Simulation summary

According to r2SCAN ΔSCF on r2SCAN+rVV10 geometries, a C atom (in CH2O; bonded to 2 H and O, and to 2 Ta of the surface) of the adsorbed product of the step OMe* → H2C=O* + H* (earlier: OMe is adsorbed alone) on pristine tantalum (110) substrate (coverage 0.81 per nm²) (remark: the product may have lower forms) has a C 1s core-level binding energy (CLBE, Fermi-level reference, aligned to one measured peak) of 285.24 eV.